Simulation summary

The Ir<sub>Ga</sub> defect in monoclinic IGZO (P2/m, monoclinic) (cation-ordered structure, total magnetic moment 0 μB for q = +2 and 1 μB for q = +1) was studied in HSE06, where its ε(2+/+) − E<sub>v</sub> equals 1.34 eV and its E<sub>c</sub> − ε(2+/+) equals 1.68 eV.
Within HSE06, the S<sub>Te</sub> defect in trigonal tellurium (P3<sub>1</sub>21, trigonal) is found to have a closest sulfur–tellurium distance, charge state 0 of 2.45 angstrom and a displacement of S from the lattice site in charge state 0 of 0.40 angstrom.
hexagonal LaHg<sub>3</sub> (P6<sub>3</sub>/mmc, hexagonal) (r2SCAN-relaxed structure) was studied in r2SCAN + Boltzmann transport with a constant mean free path (remark: not checked against measurements), where its three-axis average of the transverse orbital MR at a field-mean free path product of 100 T nm equals 3.5 %, its three-axis average of the transverse orbital MR at a field-mean free path product of 1000 T nm equals 79 %, its ordinary (orbital) longitudinal magnetoresistance averaged over three axes at a field–mean-free-path product of 100 T nm equals 1.8 % and its ordinary (orbital) longitudinal magnetoresistance averaged over three axes at a field–mean-free-path product of 1000 T nm equals 27 %.
a slab model of the monoclinic Hf<sub>0.5</sub>Zr<sub>0.5</sub>O<sub>2</sub> (-101) surface (P21/c, free-standing, 8 cation layers) (Hf and Zr occupying alternate planes, O adatoms in a peroxide configuration, 1 per side per 35 Å² surface cell) was studied in one-shot HSE06 on r2SCAN+rVV10 orbitals and geometries (remark: this method missed its lab check; the k-mesh can miss a band edge), where its E<sub>vac</sub> − E<sub>VBM</sub>(bulk) on the side with the higher vacuum level equals 9.01 eV and its bulk-based ionization potential (IP) of the surface with lower E<sub>vac</sub> equals 7.84 eV.